Computed values

Calculations on the (11-20) face of AlInBP3 (space group P3m1) (slab thickness = 5.6 Å) with r²SCAN yield an ionisation energy of 5.07 eV.
With r²SCAN, we obtain for a neutral Zn-on-Ni antisite in NiZnAs (space group P4/nmm) (24-atom cell) a density of states within about 0.4 eV of the Fermi energy of 0.351 states/eV per atom.
Calculations on the (100) face of SnIn2Rh2 (space group P4/mbm) (slab thickness = 10.6 Å) with LDA yield a density of states within about 0.2 eV of the Fermi energy of 0.610 states/eV per atom.
Calculations on Cr3TiTa2P3 (space group Amm2) with rSCAN (remark: doubtful: it includes the strain energy of another functional's geometry) yield a mixing enthalpy with respect to P-62m TaCrP and P-62m TiCrP of -28.11 meV atom⁻¹.
With HSE, we obtain for In8PAs3Sb4 (space group Pm) a calculated energy gap between occupied and unoccupied states of 0.056 eV.
With r²SCAN, we obtain for the (100) face of CrHfN (space group P4/nmm) (slab thickness = 4.6 Å) (remark: doubtful) a density of states within about 0.2 eV of the Fermi energy of 0.416 states/eV per atom, a spin polarization around the Fermi energy of -25.79 % and a largest on-site spin moment of 3.299 μB.
With GGA-PBEsol, we obtain for the (11-20) face of VInSe2 (space group P-6m2) (slab thickness = 4.9 Å) a surface formation energy of 0.88 J/m².
With rev-vdW-DF2, we obtain for the (10-10) face of β-Nb2C (slab thickness = 6.2 Å) (remark: doubtful: it includes the strain energy of another functional's geometry) a surface formation energy of 3.26 J/m².
Calculations on indium incorporated on the zinc sublattice in chalcopyrite SnZnAs2 (space group I-42d) (substituted fraction x = 1/8) with r²SCAN yield a cell parameter a of 5.921 Å, a c-axis length of 11.84 Å, a mean dopant-site bond length (CN = 4) of 2.640 Å and a volume change per atom of 2.539 %.
Calculations on ScSbSe3 (space group P21/m) with rVV10 yield a calculated E_gap of 0.67 eV.
Calculations on Ga2InN2As (space group P3m1) with GGA-PBEsol yield a volume of 16.1 Å³ per atom.
With PBEsol+D3(BJ), we obtain for the (010) face of LiCNS (space group Pnma) (slab thickness = 9.1 Å) an ionisation energy of 5.88 eV.
With MACE-MPA-0 (machine-learned potential), we obtain for gallium incorporated on the cobalt sublattice in CoFe6Ge (space group P4/mmm) (substituted fraction x = 1/4) a substitution energy of -0.56 eV.
With HSE, we obtain for a slab cut parallel to the (110) plane of Zr2ScMg (≈9 Å thick, Mg → Li substitution at the outermost Mg sites) a density of states within about 0.2 eV of the Fermi energy of 1.016 states/eV per atom.
Calculations on a neutral O vacancy in YCu6O8 (space group Fm-3m) (60-atom cell) with BEEF-vdW yield a density of states within about 0.4 eV of the Fermi energy of 0.462 states/eV per atom.
Calculations on the (100) face of ScGe2 (space group Cmcm) (slab thickness = 7.7 Å) with PET-OMat-S (machine-learned potential) yield a surface formation energy of 1.27 J/m².